Simulation summary

| Compound | System | Method | net rise of the SiF over the first 8.34 fs [Å] | net rise of the SiF over the first 17.09 fs [Å] | net rise of the SiF over the first 27.59 fs [Å] | net rise of the SiF over the first 39.59 fs [Å] | net rise of the SiF over the first 53.09 fs [Å] | net rise of the SiF over the first 71.09 fs [Å] |
|---|---|---|---|---|---|---|---|---|
| F-modified H-Si(110) (originally one H on each top Si, 2.4 F/nm² in place of H) | recoil ejection of SiF from the surface, 10.07 eV of recoil energy imparted along the outward normal to the entire SiF moiety, attached via 3 Si–Si bonds with its Si lying 1.31 Å beneath the topmost atom, 1.25 nm² simulation cell, 0 K, single run | r²SCAN molecular dynamics | 0.53 | 1.03 | 1.56 | 2.05 | 2.51 | 3.02 |